First-principles data

Formula & Space group & System & Method & Volume per atom [Å³/atom] \\
\hline
trigonal MoSiC2 & P3m1 & at p = 4 GPa & r²SCAN & 11.3 \\